## ordered Ge0.75Si0.25O2 [C2/m, #12], -1% uniaxial strain along [001]
PBE results
volume: 9.3 Å³ per atom

## ordered Sn0.5Si0.5O2 [Cmmm, #65]
PBEsol results
density: 5.860 g/cm³
mean distance to the nearest neighbour: 1.844 Å
lattice constant a: 6.278 Å
lattice constant b: 6.436 Å
lattice constant c: 2.956 Å
mean distance from the Si site to its 6 nearest neighbours: 1.836 Å

## ordered K0.5Li0.5Se [P63/mmc, #194], on the lattice of KLiS2
HSE06 results
theoretical band gap: 1.00 eV

## KScTi2O6 [Pmm2, #25], at 15 GPa
LAK results
theoretical band gap: 3.76 eV

## ordered GaP0.75As0.25 [Pm, #6]
LDA results
remark: doubtful: it includes the strain energy of another functional's geometry
formation energy: -0.36 eV per atom

## ordered In0.5Ga0.5P0.5Sb0.5 [P3m1, #156]
PBE results
volume: 28.1 Å³ per atom

## BaPbTi2O6 [P4mm]
RPBE results
theoretical band gap: 1.57 eV

## ordered GaP0.4As0.4Sb0.2 [Cm, #8], -4.5% biaxial strain in the (001) plane, other dimensions held
PBEsol results
mean distance to the nearest neighbour: 2.332 Å
shortest distance from As to its first shell of neighbours: 2.376 Å
longest distance from As to its first shell of neighbours: 2.402 Å